## Ag$_{3}$ZnIn$_{2}$ [No. 123], on the lattice of Mg3ZnIn2
DFT (PBEsol) results
D(E) averaged from about 0.2 eV below to about 0.2 eV above E$_{F}$: 0.342 states/eV per atom
direction-averaged Drude plasma frequency: 7.905 eV
unscreened plasma energy in the basal plane: 8.055 eV
Drude plasma frequency for light polarized along c: 7.596 eV
directionally averaged resistivity–mean free path product: 9.697 10⁻¹⁶ Ω m²
(ρλ)_ab: 9.277 10⁻¹⁶ Ω m²

## Fe$_{5}$Sn [No. 164]
DFT (PBEsol) results
formation energy per atom: 0.04 eV per atom

## Mg$_{3}$Hf$_{4}$Zr$_{2}$ [No. 2], at 1 GPa
DFT (PBEsol) results
D(E) averaged from about 0.2 eV below to about 0.2 eV above E$_{F}$: 0.596 states/eV per atom

## Hg$_{2}$SeTe [No. 160], +3% biaxial strain in the (11-20) plane
HISS results
calculated band gap: 0.00 eV

## V3AuCu [I4mm]
hybrid DFT (HSE06) results
remark: doubtful: it includes the strain energy of another functional's geometry
formation energy per atom: -0.04 eV per atom

## CaTaNO2 [P4mm]
DFT (r2SCAN) results
electron effective mass: 0.60 m_0

## NbRuIr [No. 194]
MS-PBEl results
formation energy per atom: -0.37 eV per atom

## LaYRu2Ge2Si4 [Amm2]
DFT (r2SCAN) results
mean atomic volume: 18.1 Å³ per atom